silver gallium telluride (AgGaTe2) [I-42d, no. 122]
functional: HSE06 with spin-orbit coupling where it matters, averaged at 300 K, over all directions
mean hole mass in HSE06: 0.36 mₑ

Li4VO4F [P21], carriers: both
functional: HSE06 with spin-orbit coupling where it matters, averaged at 300 K, over all directions
mean hole mass in HSE06: 9.16 mₑ

CuAlTe2 [I-42d]
functional: HSE06 with spin-orbit coupling where it matters, averaged at 300 K, over all directions
mean hole mass in HSE06: 0.50 mₑ

AgAlSeS [Cc]
functional: HSE06 with spin-orbit coupling where it matters, averaged at 300 K, over all directions
mean hole mass in HSE06: 1.18 mₑ

half-Heusler SnPtTh
functional: HSE06 with spin-orbit coupling where it matters, averaged at 300 K
mean hole mass in HSE06: 0.49 mₑ

InGeSe3 [P-31m, no. 162]
functional: HSE06 with spin-orbit coupling where it matters, averaged at 300 K, over all directions
mean hole mass in HSE06: 0.84 mₑ

BeGeAsP [Cc, no. 9]
functional: HSE06 with spin-orbit coupling where it matters, averaged at 300 K, over all directions
mean hole mass in HSE06: 0.332 mₑ

barium hafnium sulfide (Ba2HfS4) [I4/mmm, no. 139]
functional: HSE06 with spin-orbit coupling where it matters, averaged at 300 K, over all directions
mean hole mass in HSE06: 0.98 mₑ

rubidium zinc phosphide (RbZn4P3) [P4/mmm, no. 123]
functional: HSE06 with spin-orbit coupling where it matters, averaged at 300 K, over all directions
mean hole mass in HSE06: 0.73 mₑ

CuGaSeS [I212121]
functional: HSE06 with spin-orbit coupling where it matters, averaged at 300 K, over all directions
mean hole mass in HSE06: 0.73 mₑ

strontium cadmium tin selenide (SrCdSnSe4) [Ama2, no. 40]
functional: HSE06 with spin-orbit coupling where it matters, averaged at 300 K
mean hole mass in HSE06: 0.95 mₑ

titanium tin oxide (TiSn4O10) [P-421m, no. 113], carriers: holes
functional: HSE06 with spin-orbit coupling where it matters, averaged at 300 K, over all directions
mean hole mass in HSE06: 2.87 mₑ

strontium zinc oxide (Sr2Zn3O5) [Amm2, no. 38], carriers: both
functional: HSE06 with spin-orbit coupling where it matters, averaged at 300 K, over all directions
mean hole mass in HSE06: 4.39 mₑ